Calculations on Se substituting for Te in SiTeI (space group C2/m) (8.33% Se) with rVV10 (remark: doubtful: the k-mesh, or the interpolation on it, may be too coarse) yield a calculated largest gap near E<sub>F</sub> of 0.780 eV and a calculated E<sub>LUMO</sub> − E<sub>HOMO</sub> of 0.780 eV.
With HSE06, we obtain for a (10-10) film of MgScCu<sub>2</sub> intermetallic (slab thickness of about 11 Å, surface indexed in the ordered cell) a DOS within ~0.2 eV of E<sub>F</sub> of 0.535 states/eV per atom.
Calculations on tetragonal TaPd<sub>5</sub>Al<sub>4</sub> intermetallic (space group P4/mmm, no. 123) with HSE12s yield a DOS within ~0.2 eV of E<sub>F</sub> of 0.351 states/eV per atom.
With rVV10, we obtain for a sheet of monoclinic calcium mercury bromide Ca<sub>2</sub>HgBr<sub>6</sub> (space group C2/m, no. 12) (2L) an ionization energy of 7.22 eV.